First-principles data

Ni3Te4Se2 [C2/m, no. 12] was studied in DFT (r2SCAN), where its density of states at the Fermi energy equals 0.52 per eV per atom.

Within DFT (r2SCAN), Hf2Ge [P-62m, no. 189] is found to have an imaginary dielectric function ε2 (interband only) at 3 eV of 9.6 and an imaginary dielectric function ε2 (interband only) at 5 eV of 8.9.

Within r²SCAN shifted to the HSE06 gap, BaInAlF6 [P3m1, no. 156] is found to have a long-wavelength limit of the optical refractive index n∞ of 1.69, an electronic dielectric constant of 2.87, a refractive index at a wavelength of 589 nm of 1.73, a zero-frequency electronic birefringence Δn(0) of 0.026, a birefringence at 589 nm of 0.028 and an Abbe number (νd) of 28.

Within r²SCAN+rVV10, Rb2GdCl5 [Pnma] is found to have a dNN(Gd–Cl) of 2.68 Å and a dNN(Rb–Cl) of 3.21 Å.